Calculated properties

* gaseous RuH(iPr-amd)(CO)2, name: dicarbonyl(N,N'-diisopropylacetamidinato)hydridoruthenium: ωB97X-D3(BJ) distance between the central Ru atom and a coordinating H atom 1.540 Å, shortest centre–ligand Ru–N bond distance 2.130 Å, largest Ru–N separation between centre and ligand 2.141 Å, distance between the central Ru atom and a coordinating C atom 1.868 Å, C-Ru-C bond angle 91 °, ∠C–Ru–H 85 °